Computed values

HISS predicts that hydrogen interstitial near the interface of nitrided SiO2 on polar 4H-SiC surfaces (4.9 Å into the 4H-SiC from interface 1, the Si face, (0001), of 4H-SiC against nitrided SiO2, bonded to 1 C + 1 Si at charge +1, bonded to 4 Si at charge -1) (remark: one site in one model; its depth differs with its charge; the same calculation in HSE06 missed its lab check) has a defect level (+1/-1) above E_V of 4H-SiC of 2.13 eV.

r2SCAN gives diffusion of Al-site Ru via Al vacancies in α-Al (path: the lowest for long-range travel) (remark: a rival form or path lies close; the same calculation in PBEsol missed its lab check) a lowest principal value of the migration dipole tensor, P_saddle − ⟨P_ground⟩ with the ground state averaged over its orientations (positive when it dilates the lattice) of 1.7 eV, a middle principal value of the elastic dipole difference between the transition state and the orientational average of the ground state, positive for expansion of 4.5 eV and a max. principal value of the migration dipole tensor, transition state minus orientational average of the ground state (> 0 for expansion) of 7.3 eV.

r2SCAN with HSE06 band edges predicts that an As_{i} center in fluorite CaF2 (remark: a lower state may be missing; an unsure finite-size correction; the carriers may be the host's own; a charge may not be stable; the host's gap may be too narrow) has a charge-state transition level (4+/3+) referenced to the VBM of 0.49 eV and a charge-state transition level (4+/3+) under the CBM of 8.96 eV.

HSE06 on r2SCAN geometries predicts that an O atom (bonded to 4 In at 2.10 to 2.23 Å) in In2O3 in the amorphous phase (defect-free, quenched sample 3) (remark: such values missed their lab check; a learned potential made the glass) has a ¹⁷O NMR quadrupolar coupling parameter C_Q of 2.56 MHz.